Within HSE, a vacancy–zirconium defect pair (Vac(O)–Zr(Hf)) in HfO₂ (space group Pca2₁) (charge +1, spin 1/2, on the O site with 3 Hf at a mean 2.10 Å, about C1 symmetry, nucleus: Zr with 6 O at 2.11 to 2.21 Å, part of the defect and with the most spin) (remark: the electron may be partly the host's own; the isotropic part lacks core polarization) is found to have an axial hyperfine parameter b of ⁹¹Zr (defined by A∥ = a + 2b) of -15.4 MHz.